Calculated properties

DFT (r2SCAN) predicts that the tantalum impurity at the asymmetric Σ9 CSL boundary on (111)/(-1-15), tilted about [1-10], in fcc Cu (Cu substitutional site, 1.0 Å off the boundary plane, 1 solute/1.00 nm²) (remark: this method missed its lab check) has a segregation energy relative to a substitutional site in bulk Cu (negative = favorable segregation) of -0.38 eV.

a mean-field microkinetic model on r²SCAN+rVV10//rev-vdW-DF2 (worse than guessing on published processes) predicts that thermal ALD of ZrSi2 on Si-terminated ZrSi2(021) (axes c < a < b) from ZrCp2Cl2, then SiH4 (doses: 10 Pa for 2 s then 100 Pa for 10 s, with 5 s purges) (remark: this model missed its lab check; the model has no sink for the precursor's carbon, so any that stays limits growth; no growth of ZrSi2, with solid SiC favoured; that may be false, as this functional puts deposition too far uphill) has a net areal density of Si atoms added per cycle at 100 °C of 0.00 atoms/nm², a net areal density of Zr atoms added per cycle at 100 °C of 0.00 atoms/nm², a net areal density of Si atoms added per cycle at 200 °C of 0.00 atoms/nm², a net areal density of Zr atoms added per cycle at 200 °C of 0.00 atoms/nm², a net areal density of Si atoms added per cycle at 300 °C of 0.00 atoms/nm² and a net areal density of Zr atoms added per cycle at 300 °C of 0.00 atoms/nm².

r²SCAN+rVV10 predicts that the reaction HF(g) → F(surface) + 1/2 H2(g) on silver (100) surface, bare before adsorption, with 3.0 × 10¹⁴ F atoms/cm² adsorbed (1.33 nm² supercell) (remark: this method missed its lab check) has a ΔEr averaged over coverage from 0 to this value of -0.23 eV.

LC-ωPBE-D3(BJ)/SMD//B3LYP-D4 predicts that the aqueous oxidation of the Si-Si bond of SiF2-Si on an edge of a ten-atom cage cut from silicon and capped with H, as on a (100) face (a cluster model of silicon) by ClO⁻ (3 further explicit waters, etchant at 1 mol/L, an alternative to the lowest path found, multistep oxidation) (remark: this method missed its lab check; rough, as a constrained structure stands in for a saddle; only the oxidant's O transfer was searched, and its Cl transfer may be much faster) has a largest free energy barrier at 25 °C measured from the reactants or any preceding minimum of 43.6 kJ/mol.

HSE06 on r²SCAN geometries gives an O atom (bonded to 3 Ga; 3.16 Å from the defect) at an O vacancy (charge 0; the missing O was bonded to 3 Ga; nearest metals Ga at 1.7 Å, Ga at 2.2 Å, Ga at 2.2 Å, Ga at 3.4 Å and Ga at 3.5 Å) in amorphous oxide of In and Ga in the atomic ratio 1:5 (remark: such values missed their lab check; a learned potential made the glass; includes a lasting rearrangement of the glass) an oxygen-17 quadrupolar coupling C_Q of 5.60 MHz.

DFT (r2SCAN) predicts that an O atom (bonded to 2 In and 2 Zn; 2.61 Å from the defect) at interstitial H (charge -1; as H on metal; nearest metals Zn at 1.6 Å, Zn at 1.8 Å, Zn at 2.5 Å, In at 2.9 Å and Zn at 3.3 Å) in amorphous oxide of In and Zn in the atomic ratio 1:2 (remark: such values missed their lab check; a learned potential made the glass; usually not the lowest form at this charge; the sign means little, as η is near 1) has an oxygen-17 quadrupolar coupling C_Q of 2.57 MHz and an EFG tensor asymmetry of 0.93.

r²SCAN+rVV10 gives the reaction N2H4(g) → N2H3* + H* (dissociative adsorption; N2H3 goes to the In adatom and H to the N rest atom) at an adatom and the nearest rest atom (bare In and bare N) on clean In-adatom InN(000-1)-(2×2) surface (1.30 nm² supercell) a d(N–In) at the TS (bond formed) of 2.33 Å, a d(H–N) at the TS (bond formed) of 1.41 Å, a d(N–H) at the TS (bond cleaved) of 1.25 Å and a lower bound on the imaginary mode frequency at the first-order saddle point of 1103 cm^-1.

DFT (r2SCAN) predicts that Pd diffusion via vacancies in titanium carbide (Fm-3m, #225) (occupying the C lattice site, associated with a missing C atom) (remark: not checked against measurements; activation energies built on it missed their lab check) has an activation energy for migration in three dimensions of 2.77 eV and a maximum saddle-point energy of the dopant-moving jumps, with the lowest dopant–vacancy pair as zero of 0.84 eV.

PBEsol on r²SCAN+rVV10 geometries gives a free-standing (001) film of 6 cation layers cut from α-PbO2-type (Pbcn) GeO2 (indexed on a 4.3 × 5.3 × 4.8 Å cell, 2×1 cell, with 2 H2O taken up on each face per 46 Å² cell) (remark: not checked against measurements; sensitive to the arrangement of H) an absolute electrostatic potential energy difference between the vacuum regions on either side of the slab of 0.00 eV.

DFT (r2SCAN) gives Cu on the Ga site adjacent to Sn on the Ga site in zincblende gallium arsenide (q = -1) (remark: such values missed their lab check, which had only other elements; one k-point can split like atoms by about 0.3 eV) an initial-state EB(defective) − EB(pristine) for Ga 2p, averaged over 2 atoms 3.5 Å from the defect center of -0.29 eV, an initial-state EB(defective) − EB(pristine) for Ga 2p, averaged over 4 atoms 5.2 Å from the defect center of -0.39 eV and an initial-state Ga 2p core-level shift ΔEB with respect to the perfect crystal for the atom at 5.9 Å from the defect centre of -0.40 eV.

RPBE//r²SCAN+rVV10 predicts that the etch step (*N)(*O)2Si(NH2) + H2O(g) → (*O)2Si(NH2)(OH) + *NH (H2O breaking the Si-N back bond) on a-Si2N2O (1.7 NH2 nm⁻², 3.4 OH nm⁻², 3.4 NH nm⁻²) (at the silicon atom that originally has 1.63 and 1.64 Å Si-O bonds and 1.71 and 1.72 Å Si-N bonds, losing the 1.72 Å bond, 1.18 nm² per cell) (remark: not checked against measurements; one patch of a glass that a learned potential made; one site of one small amorphous model; the surface is metastable, as it has a lower form) has an energy of adsorption before reaction (negative = favourable) of -0.30 eV and an energy of reaction from isolated reactants to product at the most favorable site sampled of 0.73 eV.

LAK on r²SCAN geometries predicts that an O atom (bonded to 3 Ga at 1.85 to 1.91 Å) (the higher in coupling of 2 such) in amorphous oxide of Ga and Zn in the atomic ratio 5:1 (defect-free quenched configuration #5) (remark: such values missed their lab check; a learned potential made the glass) has an oxygen-17 quadrupolar coupling C_Q of 5.97 MHz.

DFT (r2SCAN) predicts that an O atom (bonded to 2 Ga and 1 Zn; to 2 Ga and 2 Zn without the defect; 2.75 Å from the defect) at an O vacancy holding two H (charge +2; as one H on metal and a hydroxyl; the missing O was bonded to 1 In, 1 Ga and 2 Zn; nearest metals Zn at 1.9 Å, Zn at 2.0 Å, Ga at 2.2 Å, In at 2.4 Å and Ga at 3.5 Å) in amorphous In-Ga-Zn oxide (In:Ga:Zn = 1:4:1) (remark: such values missed their lab check; a learned potential made the glass; the structure isn't a minimum in HSE06) has an oxygen-17 quadrupolar coupling C_Q of 4.72 MHz and an EFG tensor asymmetry of 0.60.

PBEsol on r²SCAN+rVV10 geometries gives a vacuum-separated ZrO2 (-111) slab containing 6 cation layers and constructed from the monoclinic structure (space group P21/c) (1 Zr of the outermost cation layer replaced by Zn, with 1 O vacancy, per 44 Å² cell, no adsorbates) (remark: the same calculation in r2SCAN+rVV10 missed its lab check) a segregation energy relative to the film midplane, with E_seg < 0 meaning segregation is favourable of -1.708 eV per Zn.

binary-encounter-Bethe (BEB) theory on Hartree-Fock orbitals with an ωB97M-V threshold gives gaseous Y(OEt)3 (name: triethoxoyttrium) (remark: not checked against measurements) a total electron ionization (EI) cross-section maximum of 25.2 Å² and a position of the maximum in the electron ionisation cross-section of 81 eV.

ωB97M-V//ωB97X-D3(BJ) gives the product complex of the gas-phase protolysis Cu(P(CH3)3)(acac) + HI → Cu(P(CH3)3)I + Hacac (singlet; Hacac: acetylacetone (enol), acac: acetylacetonate) (remark: not checked against measurements) a ΔH_298 with respect to the isolated reactants of -114.3 kJ/mol.

DFT (r2SCAN) gives C on the La site in hexagonal lanthana (charge +1, at a 4-fold site of O, 4-fold site of O and a 4-fold site of O, C1 symmetry, local vibrational mode: the 6th highest of 6, mostly of atoms other than the defect's C) (remark: its lab check passed, but had no case like this; the structure may be metastable in r2SCAN) a change in harmonic wavenumber when the defect's carbon-12 atom is replaced by carbon-13 of -1.9 cm^-1.

TASK gives W_Zn with added H near the a-Al2O3/a-InGaZn4O7 interface (a-Al2O3 side of interface 1, d = 0.0 Å) (remark: one site in one model; one charge is only metastable; the passivant doesn't stay bonded at the defect; includes a wider rearrangement of the stack; its depth differs with its charge; the same calculation in HSE06 missed its lab check) an E(+2/+1) − EV, with EV of amorphous InGaZn4O7 of 3.30 eV.

harmonic transition-state theory on r²SCAN+rVV10//rev-vdW-DF2 predicts that the reaction CHCHCCHCHCHCC* → CHCHCCCHCHCC* + H* on Rh(100) (remark: the same calculation in rev-vdW-DF2 missed its lab check on barriers; a much lower path may exist) has a log10(k1/s⁻¹), forward step, T = 200 °C of 2.4, a log10(k1/s⁻¹), forward step, T = 300 °C of 4.4, a log10(k1/s⁻¹), forward step, T = 400 °C of 5.9 and a common logarithm of the rate constant of the back reaction in s⁻¹ per site, at 300 °C and unit coverages of 4.3.

transition-state theory with Eckart tunneling on PBE0-D3(BJ)//ωB97X-D3(BJ) predicts that the bimolecular gas-phase exchange SiCl(CH3)3 + GeH4 → SiHCl(CH3)2 + GeH3CH3 (remark: not checked against measurements) has a log10 of the bimolecular rate constant in cm³/(molecule·s) at 100 °C (high-pressure limit) of -56.3, a log10 of the bimolecular rate constant in cm³/(molecule·s) at 200 °C (high-pressure limit) of -47.3, a log10 of the bimolecular rate constant in cm³/(molecule·s) at 300 °C (high-pressure limit) of -41.4 and a log10 of the bimolecular rate constant in cm³/(molecule·s) at 400 °C (high-pressure limit) of -37.3.

r²SCAN on r²SCAN+rVV10 geometries predicts that a C atom (in C12H30N4W; bonded to 3 H and C; 2.4 Å above the adsorbate-free surface's top heavy atom; one of 3 alike) of reacted W(NtBu)2(NMe2)2 (turned into C12H31N4OW (with OH from the slab, on Hf and O)) on OH-terminated m-HfO2(-111) (terminal OH: 2.3 nm⁻², bridging OH: 2.3 nm⁻²) (surface concentration Γ = 0.57 nm⁻²) (remark: other products may be lower) has a ground-state QTAIM charge of C of 0.03 e, a Bader charge on core-ionised C, counting the hole's positive charge of -1.07 e, a screening electrons gained by the adsorbate with the core hole (Bader count, which overstates charge transfer) of 0.15 and an initial-state ΔBE(C 1s) range across like atoms (max − min) of 0.08 eV.

r²SCAN+rVV10 predicts that the reaction H* + H* → H2(g) (recombinative desorption) at two top atoms that face each other across a trough (Ga-H and P-H) on otherwise clean GaP(110) (1.25 nm² cell) (remark: charges from the smooth valence density) has a Bader partial charge q of the Ga reaction center in the transition state of 0.87 e and a Bader partial charge q of the P reaction center in the transition state of -0.68 e.

DFT-PBEsol gives Pca2₁ Hf0.5Zr0.5O2 with 12.5% Eu on cation sites, compensated by vacancies on 3.12% of O sites (zero external stress, one Hf14Zr14Eu4O62 SQS supercell, one domain, index 1 for the long axis and 3 for the polar axis, pointing along P relative to fluorite) (remark: not checked against measurements) a piezoelectric modulus e33 of -0.75 C/m2, a piezoelectric modulus e31 of -0.03 C/m2, a piezoelectric modulus e32 of -1.06 C/m2, a piezoelectric modulus e15 of 0.23 C/m2 and a piezoelectric modulus e24 of 0.77 C/m2.

LAK on r²SCAN geometries gives an O atom (bonded to 2 In and 2 Zn at 1.98 to 2.27 Å) in amorphous oxide of In and Zn in the atomic ratio 1:1 (defect-free quenched configuration #6) (remark: such values missed their lab check; a learned potential made the glass) an oxygen-17 quadrupolar coupling C_Q of -1.78 MHz.